compound; system; method; remark; result
bare Ru(0001); "C atom (in CH3Ga; bonded to 3 H and Ga) of reacted GaMe3 (split into CH3Ga (on Ru) and 2 × CH3 (on Ru)), coverage 0.99 per nm²"; r²SCAN ΔSCF on r²SCAN+rVV10 geometries; "its lab check passed, but had no case like this; other products may be lower"; carbon 1s electron binding energy below the Fermi level after calibration against a single experimental peak 283.69 eV
bare alpha-Al2O3 (0001); C atom (bonded to H, 2 C and Pt, and to Al of the surface) of intact adsorbed Pt(MeCp)Me3, coverage 0.73 per nm²; r²SCAN ΔSCF on r²SCAN+rVV10 geometries; its lab check passed, but had no case like this; binding energy Eb of the carbon 1s level with respect to the vacuum level of the surface without adsorbates (calibrated to one measured line) 290.11 eV
pristine AlN (10-10) facet; "C atom (in CH3; bonded to 3 H, and to Al of the surface; one of 2 alike) of reacted InMe3 (split into CH3In (on N) and 2 × CH3 (on Al)), coverage 1.08 per nm²"; r²SCAN ΔSCF on r²SCAN+rVV10 geometries; "its lab check passed, but had no case like this; other products may be lower"; binding energy Eb of the carbon 1s level with respect to the vacuum level of the surface without adsorbates (calibrated to one measured line) 288.17 eV
bare (010) surface of NiSi (space group Pnma, b < a and b < c); "C atom (in C4F5; bonded to F and 2 C, and to Si of the surface) of reacted hexafluorobutadiene (split into C4F5 (on Ni and Si) and F (on Si)), coverage 0.89 per nm²"; RPBE ΔSCF on r²SCAN+rVV10 geometries; "its lab check passed, but had no case like this; the thin slab distorts; the surface is metastable, as it has a lower form; other products may be lower"; carbon 1s electron binding energy below the Fermi level after calibration against a single experimental peak 285.70 eV
(2×1)-reconstructed Si0.5Ge0.5(100) with each dimer atom capped by a single H; "C atom (in C5H3F6O2; bonded to 2 C and O) of reacted hexafluoroacetylacetone (enol) (turned into C5H3F6O2 (with H from the slab, on Si)), coverage 0.82 per nm²"; HSE06 ΔSCF on r²SCAN+rVV10 geometries; "its lab check passed, but had no case like this; one random arrangement of the alloy; other products may be lower"; binding energy Eb of the carbon 1s level with respect to the vacuum level of the surface without adsorbates (calibrated to one measured line) 291.72 eV
pristine NiAl (110) facet; "C atom (in C5CrO5; bonded to Cr, and to 2 Ni and 2 Al of the surface) of reacted Cr(CO)6 (split into C5CrO5 (on Al and Ni) and CO (on Ni)), coverage 1.08 per nm²"; RPBE ΔSCF on r²SCAN+rVV10 geometries; "its lab check passed, but had no case like this; other products may be lower"; carbon 1s electron binding energy below the Fermi level after calibration against a single experimental peak 282.86 eV
OH/4H-SiC(0001) (1 OH on every top-layer Si); "surface C atom (bonded to O and 3 Si; 2.2 Å below the adsorbate-free surface's top heavy atom) beside reacted F2 (split into F (on Si) and HF (with H from the slab, with no bond to the surface)), coverage 1.02 per nm²"; PBEsol ΔSCF on r²SCAN+rVV10 geometries; "an idealized termination; other products may be lower"; "binding energy Eb of the carbon 1s level with respect to the vacuum level of the surface without adsorbates (calibrated to one measured line) 289.22 eV; C 1s binding energy shift relative to the substrate peak 1.36 eV"
gaseous propane (C3H8); "C atom (bonded to 3 H and C; one of 2 alike), isolated molecule"; HSE06 ΔSCF on r²SCAN+rVV10 geometries; -; "vacuum-referenced C 1s core-level binding energy calibrated against one experimental peak 290.54 eV; XPS chemical shift of C 1s vs. C bonded to 4 H in CH4(g) -0.30 eV"
pristine RuAl (110) facet; "C atom (in C5H5; bonded to H and 2 C, and to Ru of the surface; one of 5 alike) of reacted MgCp2 (split into C5H5Mg (on Al and Ru) and C5H5 (on Ru)), coverage 1.00 per nm²"; RPBE ΔSCF on r²SCAN+rVV10 geometries; "its lab check passed, but had no case like this; other products may be lower"; carbon 1s electron binding energy below the Fermi level after calibration against a single experimental peak 284.34 eV
gaseous 2,4-dimethyl-1,3-pentadiene (Hdmpd); C atom (bonded to 2 H and C), isolated molecule; RPBE ΔSCF on r²SCAN+rVV10 geometries; -; "vacuum-referenced C 1s core-level binding energy calibrated against one experimental peak 289.34 eV; XPS chemical shift of C 1s vs. C bonded to 4 H in CH4(g) -1.50 eV"
adsorbate-free Al(111); "C atom (in C2H6N; bonded to 3 H and N; one of 2 alike) of the adsorbed product of the step Hf(NMe2)4 → Hf(NMe2)3* + NMe2*, coverage 0.91 per nm²"; PBEsol ΔSCF on r²SCAN+rVV10 geometries; "its lab check passed, but had no case like this; the product may have lower forms"; carbon 1s electron binding energy below the Fermi level after calibration against a single experimental peak 285.60 eV
adsorbate-free Mo(110); "C atom (in C2H5S; bonded to 2 H, C and S) of the adsorbed product of the step EtSH → SEt* + H* (EtSH dissociates at a bond to H), coverage 0.89 per nm²"; RPBE ΔSCF on r²SCAN+rVV10 geometries; "its lab check passed, but had no case like this; the product may have lower forms"; carbon 1s electron binding energy below the Fermi level after calibration against a single experimental peak 284.95 eV
bare amorphous InGaZnO4; "C atom (bonded to H, 2 C and Co; one of 5 alike) of intact adsorbed CoCp(CO)2, coverage 0.86 per nm²"; r²SCAN ΔSCF on r²SCAN+rVV10 geometries; "its lab check passed, but had no case like this; one small patch, and a learned potential made the glass; a bond of the surface opens"; binding energy Eb of the carbon 1s level with respect to the vacuum level of the surface without adsorbates (calibrated to one measured line) 290.87 eV
O-covered Ir(111) (0.25 ML, fcc sites, 2×2); "C atom (in C4H12NSi; bonded to 3 H and Si; one of 2 alike) of reacted SiMe3(NMe2) (split into C4H12NSi (on Ir and O) and CH3 (on O)), coverage 0.98 per nm²"; r²SCAN ΔSCF on r²SCAN+rVV10 geometries; "its lab check passed, but had no case like this; other products may be lower; the hole is probably overscreened in this small cell"; carbon 1s electron binding energy below the Fermi level after calibration against a single experimental peak 284.18 eV
dried amorphous SiO2, with strained, exposed Si and 1.4 free OH per nm²; "C atom (in C5H7O2; bonded to 3 H and C; C-C 1.49 Å) of reacted acetylacetone (enol) (split into C5H7O2 (on Si) and H (on O)), coverage 0.69 per nm²"; r²SCAN ΔSCF on r²SCAN+rVV10 geometries; "its lab check passed, but had no case like this; one small patch, and a learned potential made the glass; the surface is metastable, as it has a lower form; other products may be lower"; binding energy Eb of the carbon 1s level with respect to the vacuum level of the surface without adsorbates (calibrated to one measured line) 291.09 eV
β-Si3N4(0001) with 6.0 NH2 and 6.0 NH per nm²; "C atom (in C9H24HfN3; bonded to 2 H, N and C; one of 3 alike) of the adsorbed product of the step N-H* + Hf(NEtMe)4 → N-Hf(NEtMe)3* + HNEtMe, coverage 0.67 per nm²"; r²SCAN ΔSCF on r²SCAN+rVV10 geometries; "its lab check passed, but had no case like this; the product may have lower forms"; binding energy Eb of the carbon 1s level with respect to the vacuum level of the surface without adsorbates (calibrated to one measured line) 289.44 eV